Calculated properties

## low-density non-crystalline InGaZnO4 (mass density 4.75 g/cm³), Zn atom (bonded to 4 O; 3.54 Å from the defect) at interstitial H (charge -1; as a hydroxyl; nearest metals Zn at 2.4 Å, In at 2.6 Å, In at 2.6 Å, In at 2.9 Å and Zn at 3.2 Å)
LAK on r2SCAN geometries results
remark: such values missed their lab check; a learned potential made the glass; it may ionize in a larger cell; metals trap two of the electrons, and in HSE06 such forms are almost never as stable as charge +1
zinc-67 quadrupolar coupling C_Q: -21.1 MHz